GGA-PBE gives BGaTi2 (space group No. 194) a formation energy of -0.43 eV/atom. LDA gives Cu2Sb2Te5 (space group No. 164) (remark: doubtful: it includes the strain energy of another functional's geometry) a formation energy of -0.02 eV/atom.